Cr3CsSe3 in P6_3/m | r2SCAN | mn* parallel to the (001) plane: 6.4 m0 | electron effective mass me* along the c direction: 0.42 m0